Calculated properties

[DFT-HSE06] near-interface Si vacancy in a pseudomorphic Si0.5Ge0.5/Si(001) heterostructure, 2.0 Å into the Si from interface 1, at a site bonded to 4 Si (remark: one site in one model): d_min(Si–Si) across the vacancy, q = +1 = 2.98 angstrom, maximum Hirshfeld spin moment on a single atom (Si), charge state +1 = 0.41 μ_B